Computed values

CoPt2Si6 (I4/mmm) | DFT-PBE (remark: without LO-TO splitting) | highest zone-center phonon 402 cm⁻¹
zinc oxide, +2% uniaxial strain along [1-100], other dimensions held | DFT (LDA) | mean distance to the nearest neighbour 1.957 Å | shortest distance from O to its first shell of neighbours 1.957 Å | longest distance from O to its first shell of neighbours 1.963 Å
Cd2Hg2ZnSe5 (Imm2) | DFT (LDA) | formation energy -0.40 eV per atom
Mg3Zn5S4Se4 (Pm), +1.5% uniaxial strain along [010] | DFT-PBEsol | calculated band gap 1.83 eV